## clean Cu(111), reaction [C4H11O3Si]H* + Ru(EtCp)2 → [C4H11O3Si]Ru(EtCp)* + EtCpH (Ru(EtCp)2 = bis(ethylcyclopentadienyl)ruthenium) at a full inhibitor layer of butyltrihydroxysilane (bound by Si(nBu)(OH)3 → SiC4H11O3* + ½ H2; 5.4 per nm²), surface cell area 1.48 nm², p = 10 Pa
transition-state theory on r2SCAN+rVV10 results
remark: not checked against measurements; from a constrained structure, not a true saddle; the reference layer relaxed to a lower form; with estimated vibrations
lg(A/s⁻¹) for the forward reaction of the adsorbed reactant, T = 250 °C: 13.9
log10 of the first-order rate constant for reaction of the adsorbed species, in s⁻¹, at 250 °C: -52.1

## a-HfO2 with an OH site density of 6.7 sites/nm², reaction [C6H5N]H* + Y(MeCp)3 → [C6H5N]Y(MeCp)2* + MeCpH (Y(MeCp)3 = tris(methylcyclopentadienyl)yttrium) at a full inhibitor layer of aniline (bound by aniline + OH* → C6H6N* + H2O; 4.2 per nm²), surface cell area 1.19 nm², p = 10 Pa
transition-state theory on r2SCAN+rVV10 results
remark: not checked against measurements; from a constrained structure, not a true saddle; one patch of a glass that a learned potential made; with estimated vibrations
lg(A/s⁻¹) for the forward reaction of the adsorbed reactant, T = 250 °C: 11.1
log10 of the first-order rate constant for reaction of the adsorbed species, in s⁻¹, at 250 °C: -24.3

## clean W(110), reaction Hf(OtBu)4 → Hf(OtBu)3* + OtBu* (Hf(OtBu)4 = tetrakis(tert-butoxo)hafnium) at a full inhibitor layer of butanethiol (bound by BuSH → C4H9S* + ½ H2; 6.1 per nm²), less one molecule per cell,, surface cell area 1.48 nm², p = 10 Pa
transition-state theory on r2SCAN+rVV10 results
remark: not checked against measurements; a surface atom is drawn up, over an unknown barrier; from a constrained structure, not a true saddle; the reference layer relaxed to a lower form; with estimated vibrations
lg(A/s⁻¹) for the forward reaction of the adsorbed reactant, T = 250 °C: 9.8
log10 of the first-order rate constant for reaction of the adsorbed species, in s⁻¹, at 250 °C: -51.6

## bare TiN(100), reaction Mn(iPr-amd)2 → Mn(iPr-amd)* + iPr-amd* (Mn(iPr-amd)2 = bis(N,N'-diisopropylacetamidinato)manganese) at a full inhibitor layer of aniline (bound by aniline → C6H6N* + ½ H2; 4.5 per nm²), less one molecule per cell,, 1.78 nm² cell, gas at 10 Pa
transition-state theory on r2SCAN+rVV10 results
remark: not checked against measurements; a surface atom is drawn up, over an unknown barrier; from a constrained structure, not a true saddle; the top may be a constrained point on the way into the layer; with estimated vibrations
lg(A/s⁻¹) for the forward reaction of the adsorbed reactant, T = 250 °C: 12.1
log10 of the first-order rate constant for reaction of the adsorbed species, in s⁻¹, at 250 °C: -31.8

## clean Ru(0001), reaction [C6H6N]* + Al(iBu)3 → iBu* + [C6H6N]Al(iBu)2* (Al(iBu)3 = triisobutylaluminium) at a full inhibitor layer of aniline (bound by aniline → C6H6N* + ½ H2; 1.9 per nm²), surface cell area 1.57 nm², p = 10 Pa
transition-state theory on r2SCAN+rVV10 results
remark: not checked against measurements; a higher saddle may lie on the way; an unconfirmed saddle; with estimated vibrations
lg(A/s⁻¹) for the forward reaction of the adsorbed reactant, T = 250 °C: 13.1
log10 of the first-order rate constant for reaction of the adsorbed species, in s⁻¹, at 250 °C: 7.0

## methylated amorphous SiO2 (a model of SiOCH), with 2.8 Si-CH3 and 1.4 OH per nm², carrying the product of O-H* + Mo(PhEt)2 → O-Mo(PhEt)(PhEt·H)*, reaction Mo(PhEt)(PhEt·H)* + H2 → Mo(PhEt·H)(H2)* + PhEt (with the co-reactant's H-H bond parted), surface cell area 1.45 nm², p = 10 Pa
transition-state theory on r2SCAN+rVV10 results
remark: not checked against measurements; a lower path may exist; an approximate top, which may be no true saddle; its electronic state is in doubt; one patch of a glass that a learned potential made; the precursor's own reaction is doubtful; the slab may have a lower form; with estimated vibrations
lg(A/s⁻¹) for the forward reaction of the adsorbed reactant, T = 250 °C: 10.8
log10 of the first-order rate constant for reaction of the adsorbed species, in s⁻¹, at 250 °C: -0.7